{"formula": "gas-phase oxidative addition Rh(hfac)(CO) + SiH₂Cl₂ → RhH(SiHCl₂)(hfac)(CO), hfac = 1,1,1,5,5,5-hexafluoropentane-2,4-dionate", "case": "hfac: hexafluoroacetylacetonate", "xc": "ωB97X-D3(BJ)", "Hirshfeld charge on the Rh in the first reactant [e]": 0.31, "Si-H distance (reacting bond in the second reactant) [Å]": 1.47, "Si-H Mayer bond order (reacting bond in the second reactant)": 0.94, "Hirshfeld charge on the Si in the second reactant [e]": 0.35}